Simulation summary

1. Cd2Al2S2Se3 (space group P-3m1): HSE06+D3(BJ) (remark: doubtful) conduction-band effective mass 0.31 mₑ